* CuBa2Ge3 (space group No. 69), neutral Cu antisite on the Ge site (Cu_Ge) (site 1 of 2), 24-atom simulation cell: HSE06 density of states within about 0.4 eV of the Fermi level 0.350 states/eV per atom
* Ga3PdRh2Sc3 (space group No. 157), neutral Sc antisite on the Ga site (Sc_Ga), 27-atom simulation cell: optB88-vdW density of states within about 0.4 eV of the Fermi level 0.654 states/eV per atom
* Ni2MnSc2 (space group No. 12): HSE06 density of states within about 0.4 eV of the Fermi level 0.481 states/eV per atom, largest spin moment on one atom 4.010 μB
* Pd2SrBaP2 (space group No. 164), S-for-P substitution (S_P), 1 out of 8: HSE06 (remark: doubtful) density of states within about 0.4 eV of the Fermi level 0.260 states/eV per atom